formula	case	method	R(Fe-O) in the transition-state geometry, longer of the two bonds broken [Å]	lower bound on the size of the imaginary frequency along the reaction coordinate at the TS [cm^-1]
hydroxylated (101) surface of α-cristobalite SiO$_2$, 4.9 OH nm⁻², all single silanols	reaction O-Fe(acac)2* + H2O → O-Fe(OH)(acac)* + Hacac (co-reactant's ligand exchange; following O-H* + Fe(acac)3 → O-Fe(acac)2* + Hacac; the grafted Fe is bonded to one O of the surface), 1.63 nm² slab cell	r²SCAN+rVV10	2.20	647